First-principles data

1. spinel Ni2GeO4, (100) surface plane: r2SCAN+U IP 6.97 eV
2. TaW8 (I4/mmm): r2SCAN meta-GGA principal plasma energy ratio ħω_p,mid/ħω_p,max 0.96, solar-weighted absorptance of a planar surface 38 %, plasmonic figure of merit −ε′/ε″ at 1550 nm 1.15, power reflection coefficient at 1550 nm 83 %, ΔR between polarizations at 1550 nm 1 points
3. ZrGeSb (P4/nmm): r2SCAN meta-GGA ρ 7.46 g/cm^3, E_hull (compound itself excluded from the hull) 3 meV atom⁻¹, cohesive energy per atom 4.68 eV atom⁻¹, N(EF) 0.32 per eV per atom
4. TlSn4Se8 (R-3m): the bands' velocities (r2SCAN, with PBEsol's spin-orbit correction) ħω_p (r²SCAN) 2.16 eV